an O vacancy near the interface of amorphous Al2O3 on bixbyite In2O3(001), 7.2 Å into the bixbyite In2O3 from interface 2, at a site bonded to 4 In | hybrid DFT (HSE06) (remark: one site in one model; shallow levels aren't counted) | most stable charge state from the valence-band maximum to the conduction-band minimum of bixbyite In2O3 2 e